Computed values

The 24 In atoms in amorphous InGaZnO4 of low density (5.53 g/cm³) (defect-free, quenched sample 1) was studied in r²SCAN with semicore states (remark: such values missed their lab check, which had only other elements; a learned potential made the glass), where its site-averaged absolute value of C_Q for ¹¹⁵In (all In sites) equals 224 MHz, its mean absolute ¹¹⁵In C_Q of the 11 InO5 sites equals 246 MHz and its mean absolute ¹¹⁵In C_Q of the 13 InO6 sites equals 206 MHz.